monoclinic N4NbO4Ta3 (Cm), biaxially strained by -1% in the (100) plane
functional: DFT (r2SCAN)
calculated direct gap E_g,dir: 2.593 eV

rhombohedral CNiO3 (R-3c)
functional: DFT (PBEsol)
remark: doubtful
CBM effective mass: 5.22 m_0